| compound | symmetry | system | theory | remark | result |
|---|---|---|---|---|---|
| Mo3ReS4Se4 | Pmm2 | - | TM | - | density of states within about 0.4 eV of the Fermi energy 0.232 states/eV per atom |
| YCrO3 | Pnma | (001) surface, 7.8 Å film | DFT-PBEsol | not the ground state | ionisation energy 3.85 eV |
| BaFeP | P4/nmm | - | DFT-PBEsol | - | K_0 38 GPa |
| Mg3SnSe4 | I-42m | - | DFT-HSE06 | - | calculated energy band gap 1.67 eV |
| MgHfTiAg | Cmm2 | - | HISS+SOC | - | mean atomic volume 19.4 A^3/atom |
| K2CdCl4 | C2/m | (100) surface, 22.9 Å film | DFT-r2SCAN | - | ionisation energy 6.40 eV |
| Sc6ZrS8 | Fm-3m | Se on the S site (Se_S) (6-fold site), 1/32 substitution | DFT-r2SCAN | doubtful | ΔE_sub 0.75 eV |
| PdCu6 | R-3m | Pt substituting for Cu (site 3 of 3), 1 in 24 | DFT-HSE06 | - | density of states within about 0.4 eV of the Fermi energy 0.234 states/eV per atom |
| TiRhPtZn | I-4m2 | (100) surface plane, 10.0 Å thick | DFT-PBEsol | - | electron work function 4.65 eV |
| pseudobrookite-type aluminum titanate | - | Te on the Al site (Te_Al), 1/12 substitution | DFT-r2SCAN | - | largest local magnetic moment (spin contribution) 0.554 μB |
| Pd3Ag4 | Immm | (100) surface plane, 7.0 Å thick | HSEsol | - | density of states within about 0.2 eV of the Fermi energy 0.281 states/eV per atom |
| La2Y2O | P4/mmm | - | HSE03 | - | density of states within about 0.4 eV of the Fermi energy 0.841 states/eV per atom |